Simulation summary

1. amorphous InGaZnO4 of low density (5.24 g/cm³), O atom (bonded to 2 In and 1 Zn; 2.88 Å from the defect) at interstitial H (charge -1; as a hydroxyl; nearest metals Zn at 2.7 Å, In at 2.7 Å, Ga at 3.0 Å, Ga at 3.1 Å and In at 3.2 Å): LAK on r2SCAN geometries (remark: such values missed their lab check; a learned potential made the glass; metals trap two of the electrons, and in HSE06 such forms are almost never as stable as charge +1; includes a lasting rearrangement of the glass) C_Q(¹⁷O) 5.16 MHz
2. clean (111) surface of iridium, surface Ir atom (bonded to 9 Ir, and to Hf of the adsorbate; level with the adsorbate-free surface's top heavy atom; one of 2 alike) beside the adsorbed product of the step HfCl4 → HfCl3* + Cl*, coverage 0.98 × 10¹⁴ cm⁻²: r2SCAN ΔSCF on r2SCAN+rVV10 geometries (remark: its lab check passed, but had no case like this; the product may have lower forms) Ir 4f7/2 BE (vs. EF, one-point calibration to experiment) 60.26 eV, Ir 4f7/2 binding energy shift relative to the substrate peak -0.55 eV, initial-state term of ΔEB(Ir 4f7/2) relative to the substrate line -0.60 eV, final-state (screening) contribution to the Ir 4f7/2 binding energy shift from the substrate line 0.05 eV
3. zinc-blende AlAs (F-43m), interstitial Ni, neutral, 1e20 defects/cm³: PBEsol (partly with r2SCAN force constants) + T-matrix and Boltzmann transport (remark: the same calculation in r2SCAN missed its lab check; rough, as an atom is too loosely held to be harmonic) reduction in lattice thermal conductivity at 300 K 59 %, Δ(1/κ) at 300 K 21 m K/kW
4. amorphous phase of In-Ga-Zn-O with 1:1:2 cation stoichiometry, In atom (neighbours O at 2.09, 2.12, 2.14 and 2.20 Å; H at 1.85 Å; nearest metal Zn at 2.97 Å; 1.85 Å from the defect) at an O vacancy holding one H (charge +1; as H on metal; the missing O was bonded to 1 In, 1 Ga and 2 Zn; nearest metals Zn at 1.6 Å, In at 2.0 Å, Ga at 2.5 Å, Zn at 3.1 Å and Zn at 3.3 Å): r2SCAN meta-GGA (remark: such values missed their lab check, which had only other elements; a learned potential made the glass; includes a lasting rearrangement of the glass) ¹¹⁵In quadrupole coupling C_Q (eQV_zz/h) 147 MHz, asymmetry parameter of the nuclear quadrupole interaction 0.58
5. W(110) (Im-3m, #229), without surface reconstruction: r2SCAN+rVV10 on rescaled PBEsol geometries (remark: not checked against measurements) work function Φ 4.97 eV; vs experiment: work function 5.25 eV ((110) face, clean surface before Cs exposure)
6. monoclinic (P21/c) ZrO2 with Ce on 9.38% of the cation sites, stress-free, one quasi-random Zr29Ce3O64 cell: DFT-LDA (remark: not checked against measurements) ⟨ε∞⟩ 5.50
7. bismuth at the Σ17 (410)[001] symmetric tilt boundary in face-centered cubic copper, Γ = 1/0.79 atoms/nm²: r2SCAN meta-GGA (remark: not checked against measurements) free-surface segregation energy, ΔE_seg^FS, relative to substitutional solute in bulk Cu, for the lowest-energy site on either fracture surface (negative = segregation favored) -3.30 eV
8. the gas-phase reaction AlI → Al + I: ωB97M-V//PBE0-D3(BJ) (remark: not checked against measurements) enthalpy change for the reaction at 298 K 355.4 kJ mol⁻¹
9. β-Ga2O3 (C2/m), C on O's site next to a vacancy of O, charge +2, at a 3-fold site of O and a 4-fold site of O, C1 symmetry, local vibrational mode: the only one: PBEsol at r2SCAN's lattice (remark: its lab check passed, but had no case like this; the structure may be metastable in r2SCAN; may lie within the host's longitudinal optical band) harmonic vibrational wavenumber 802 cm-1
10. amorphous SiO2 on amorphous InGaZnO4, Ga atom (bonded to 3 O at 1.82 to 1.94 Å and 1 In at 2.59 Å; 1.5 Å from the defect's centre; 2.4 Å into the amorphous InGaZnO4 from the interface) at an O vacancy (charge 0; 1.3 Å into the amorphous InGaZnO4 from the interface) in a stack: PBEsol ΔSCF on HSE06 geometries (remark: atoms' shifts narrowly missed their lab check; one small model of the interface; includes a wider rearrangement of the stack) EB − ⟨EB⟩ for Ga 2p (average taken inside the amorphous InGaZnO₄ without the defect) -0.79 eV, Ga 2p core-level shift in the initial-state approximation, relative to the average for atoms inside the amorphous InGaZnO₄ in the absence of the defect -0.21 eV, screening contribution to the Ga 2p binding-energy shift with respect to the average inside the a-InGaZnO₄ without the defect -0.58 eV
11. bare molybdenum(110), reaction phenol → C6H5O* + H* (by C-H scission), slab cell with a surface area of 1.12 nm²: rev-vdW-DF2//r2SCAN+rVV10 (remark: r2SCAN+rVV10 missed its lab check on barriers) reaction barrier from the adsorbed state 0.88 eV, transition-state energy referenced to the reactants at infinite separation -1.80 eV
12. bare rutile-phase TiO₂(110) slab, reaction Ti* + 2 BF3(g) → [2 B in Ti's place, with 2 F adsorbed]* + TiF4(g) at a top Ti atom (originally bonded to 5 O), A = 1.15 nm² per surface cell: rev-vdW-DF2//r2SCAN+rVV10 (remark: not checked against measurements; sensitive to the slab's thickness; the new atom lies far from the old one's site) energy change of the conversion reaction -1.29 eV
13. a-HfO₂ with an OH site density of 6.7 sites/nm², MoCl5 adsorbed on a full inhibitor layer of ethanol (bound by EtOH + OH* → C2H5O* + H2O; 5.9 per nm²), less one molecule per cell,, slab cell with a surface area of 1.19 nm²: transition-state theory on optB88-vdW//r2SCAN+rVV10 (remark: not checked against measurements; its electronic state is in doubt; one patch of a glass that a learned potential made; the adsorbed precursor has a lower state, perhaps behind a barrier; with estimated vibrations) Arrhenius activation energy for molecular desorption (400 °C) 0.77 eV, log10 of the rate coefficient for molecular desorption in s⁻¹ at 250 °C 9.1, log10 of the rate coefficient for molecular desorption in s⁻¹ at 400 °C 10.8, log10 of the rate coefficient for molecular desorption in s⁻¹ at 550 °C 11.8
14. adsorbate-free Pd(111), etch step NF3(g) → F (on 3 Pd) + NF2 (on 1 Pd) (NF3 breaking its N-F bond), A = 1.05 nm² per surface cell: rev-vdW-DF2//r2SCAN+rVV10 (remark: not checked against measurements; its electronic state is in doubt) adsorption energy of the unreacted molecule (negative = exothermic) -0.23 eV, energy of the product relative to the separated reactants -1.47 eV
15. short-circuited SrRuO₃/BaTiO₃/SrRuO₃ (001) capacitor with a tetragonal P4mm film and SrO-terminated electrodes, TiO₂-terminated film of 17 cation planes, cubic perovskite SrRuO₃ electrodes coherently strained to the film, sharp interfaces, monodomain: r2SCAN+rVV10 (remark: not checked against measurements) electric field in the film perpendicular to the interfaces (positive in the polarisation direction) -2.2 MV/cm
16. clean Si(001)-(2×1) surface with one Ga substituted just below the reaction site, reaction AsH3(g) → AsH2* + H* (dissociative adsorption) at the two atoms of one dimer (bare Si and bare Si), lateral cell area of 2.36 nm²: transition-state theory on HSE06-D3(BJ)//r2SCAN+rVV10 (remark: r2SCAN+rVV10 missed its lab check on barriers; the adsorbed state is at another site) log10 k (s⁻¹) for barrier crossing from the adsorbed state, 400 °C 7.8, log10 k (s⁻¹) for barrier crossing from the adsorbed state, 600 °C 8.9, log10 k (s⁻¹) for barrier crossing from the adsorbed state, 800 °C 9.6, log10 k (s⁻¹) for barrier crossing from the adsorbed state, 1000 °C 10.1
17. amorphous In-Ga mixed oxide with a molar In-to-Ga ratio of 1:1, Ga atom (bonded to 4 O; 2.34 Å from the defect) at interstitial H (charge -1; as H on metal; nearest metals In at 1.8 Å, Ga at 2.3 Å, Ga at 2.9 Å, In at 3.0 Å and Ga at 3.2 Å): HSE06 on r2SCAN geometries (remark: such values missed their lab check; a learned potential made the glass; usually not the lowest form at this charge) ⁷¹Ga C_Q -25.7 MHz
18. gas-phase dissociation TeMe(NHMe)⁻ → TeMe⁻ + NHMe: ωB97M-V//ωB97X-D3(BJ) (remark: not checked against measurements; the ion is at best metastable) E_diss at 0 K 0.26 eV
19. gaseous Mo(EtCp)(CO)⁺, triplet, cation of: carbonyl(ethylcyclopentadienyl)molybdenum: ωB97X-D3(BJ) shortest centre–ligand Mo–C bond distance 2.043 Å, largest Mo–C separation between centre and ligand 2.304 Å, C-Mo-EtCp angle 114 degrees
20. fluorinated α-Al2O3(0001), with 15.3 bridging F per nm², recoil ejection of AlF from the surface, kick along the outward normal to the group AlF as a whole with ligands that it shared with its neighbours, which has 3 Al-O, 2 Al-F and 1 F-Al bonds to the surface and whose Al lies 0.84 Å below the highest atom, 1.37 nm² cell at 0 K: r2SCAN meta-GGA mean length of its Al-O bonds to the surface (before the kick) 1.92 Å, mean length of its Al-F bonds to the surface (before the kick) 1.76 Å, bond length d_F–Al to the substrate before the impulse 1.84 Å, Al-F bond length within the group (before the kick) 1.76 Å, summed Bader atomic charges of the moiety before the momentum kick 1.66 e, net atomic charge from Bader analysis of the Al atom about to be kicked 2.52 e
21. 3C-SiC (F-43m), Cr on Si's site, in its lowest form at each charge: HSE06 hybrid DFT (remark: not checked against measurements) defect relaxation volume for q = 0 2.8 Å³, slope of the defect formation energy versus biaxial strain in the (001) plane (tensile positive) for charge state 0 -55 meV/%, ∂E_form/∂ε for [110] uniaxial loading with free lateral relaxation, tensile strain positive, charge 0 -29 meV/%
22. Si₂V (P6₂22, #180), Si-rich by 0.2 at.%: PBEsol + dilute-defect thermodynamics (remark: the same calculation in r2SCAN missed its lab check on diffusion in compounds; a lower path may exist) total effective activation energy (vacancy formation plus migration) for diffusion perpendicular to the c axis by V vacancies at 300 °C 4.88 eV, effective activation energy for diffusion in the basal plane via the Si antisite-vacancy pair at 300 °C (formation + migration) 4.54 eV, Q_eff (E_f + Em) for diffusion via V interstitials, ⊥ c, 300 °C 8.97 eV
23. the gas-phase reaction InH3(AsH3) → InH3 + AsH3: a collision-limit estimate on r2SCAN-D4//PBE0-D3(BJ) (remark: not checked against measurements) log₁₀ of the upper-bound high-pressure-limit rate coefficient in s⁻¹ at 200 °C 11.9, log₁₀ of the upper-bound high-pressure-limit rate coefficient in s⁻¹ at 300 °C 12.5, log₁₀ of the upper-bound high-pressure-limit rate coefficient in s⁻¹ at 400 °C 12.9
24. uncovered W(110) compared with a SiOCH surrogate, methylated amorphous SiO₂ carrying 2.8 Si-bound CH₃ and 1.4 OH per nm², initial uptake of tetrakis(dimethylamido)hafnium after the inhibitor acetylacetone (enol) (100 Pa; a layer with a one-molecule gap in each cell wherever it stays), under 10 Pa of precursor: transition-state theory on r2SCAN+rVV10 (no better than guessing on published processes) (remark: this method missed its lab check on sticking probabilities; first steps on ideal surfaces, not a film's selectivity; one patch of a glass that a learned potential made; the slab may have a lower form; this approach missed its lab check on selectivity; uptake on SiOCH may be too high; uptake on W(110) is rough) log10 of the ratio of the uptake rate on W(110) to that on SiOCH at 150 °C -3.4, log10 of the ratio of the uptake rate on W(110) to that on SiOCH at 250 °C -4.8, log10 of the ratio of the uptake rate on W(110) to that on SiOCH at 350 °C -5.7
25. low quartz (O₂Si), As_Si–V_O, charge -1, atom: O with 1 Si at 1.61 Å and 1 As at 1.83 Å, 1.8 Å from the defect: PBEsol ΔSCF on r2SCAN geometries (remark: such values missed their lab check) O 1s BE shift vs. pristine crystal -1.92 eV
26. unimolecular gas-phase decomposition of InF₂(OH) to InF₂ + OH: r2SCAN-D4//ωB97X-D3(BJ) (remark: not checked against measurements) bond dissociation energy D_0 3.24 eV
27. zincblende InP (F-43m, #216), Sb_In center, q = +1, 1 unpaired spin, defect density 1e20 cm⁻³, RTA at 300 K without phonon-carrier scattering: HSE06 (partly with r2SCAN force constants) + T-matrix and Boltzmann transport (remark: the same calculation in r2SCAN missed its lab check on dopants that give free carriers; the defect's scattering is probably a little low; leaves out scattering by the defect's spin or reorientation; from a small supercell, whose images affect the defect strongly) phonon frequency at 50% cumulative lattice thermal conductivity 1.7 THz, phonon mean free path Λ corresponding to a normalized cumulative thermal conductivity of 50% 190 nm
28. gaseous Ag(C2H4), name: (ethylene)silver: CCSD(T)//ωB97X-D3(BJ) (remark: not checked against measurements) IE_v 6.47 eV, AIE 6.07 eV, EA (vertical) 0.78 eV, AEA to a weakly bound anionic complex of fragments 1.32 eV, negative-ion vertical detachment energy (ion made up of loosely held fragments) 1.37 eV
29. the gas-phase reaction WCl5 + HOSiH2OSiH2OH → W(OSiH2OSiH2OH)Cl4 + HCl, second reactant: a molecular model of a pair of neighbouring silanols; surface modeled: silica: ωB97X-D3(BJ) (remark: the new group bends back onto the metal, which a surface may not allow) 298 K reaction entropy at 1 bar -61.4 J/(mol K), zero-point vibrational energy contribution to the heat of reaction -5.2 kJ mol⁻¹
30. amorphous phase of In-Ga-Zn-O with 1:1:4 cation stoichiometry, Zn atom (bonded to 4 O; 3.39 Å from the defect) at an O vacancy holding one H (charge +1; as H on metal; the missing O was bonded to 1 In, 1 Ga and 2 Zn; nearest metals Ga at 1.9 Å, Zn at 2.0 Å, In at 2.5 Å, Zn at 2.6 Å and Zn at 3.3 Å): LAK on r2SCAN geometries (remark: such values missed their lab check; a learned potential made the glass) ⁶⁷Zn NQCC (C_Q) 25.5 MHz
31. the gas-phase dissociation RhCl(PF3) → RhCl + PF3: r2SCAN-D4//ωB97X-D3(BJ) (remark: not checked against measurements; a ground state's spin is unsure) bond dissociation energy D_0 2.15 eV
32. SiI₃_ad → SiI₂_ad + I_ad on δ-Ni₂Si (100) (Ni-terminated, axes b < a < c): r2SCAN+rVV10//rev-vdW-DF2 (remark: the same calculation in rev-vdW-DF2 missed its lab check; no saddle was found on the path) forward barrier on the proposed reaction coordinate, measured from the adsorbed reactant 0.00 eV